crystal	symmetry	system	functional	result
PHF$_{2}$	P2$_{1}$2$_{1}$2$_{1}$	-1.5% biaxial strain in the (001) plane	r2SCAN+D3(BJ)	longest F bond length in the first coordination shell 1.613 Å; out-of-plane strain ε$_{⊥}$ for the (001) orientation 0.459 %
InGa3Al2P2As4	P1	+2% uniaxial strain along [100], other dimensions held	GGA-PBEsol	mean nearest-neighbour (NN) spacing 2.423 Å; smallest first-neighbour distance of arsenic 2.443 Å; longest As bond length in the first coordination shell 2.618 Å
In$_{4}$TeSe$_{2}$S	P3m1	-	PET-OMat-S+D3(BJ) (machine-learned potential)	average volume per atom 30.1 Å3/atom
PbCdS$_{2}$	P3m1	at 1.5 GPa	PBE0	calculated electronic band gap 2.39 eV